Simulation summary

At the RPBE on r²SCAN geometries level, Ge substituting for Ti in amorphous Ru50Ti50 (mean over sites) (remark: the same calculation in r2SCAN missed its lab check; a learned potential made the glass; only 1 site gave a value; sites were chosen for an easy hop of the host's atom) shows a ΔE_a vs Ti self-diffusion, vacancy hop (barrier difference − binding) of -0.31 eV.